an α-In2Se3-type monolayer of Ga2O3, uniform polarization reversal at fixed lattice, starting with the fourfold metal below and sixfold above, s is the path length over all atoms by r²SCAN+rVV10 (remark: not checked against measurements) → electrostatic potential step at s = 1.87 Å (vacuum above minus below) 0.00 V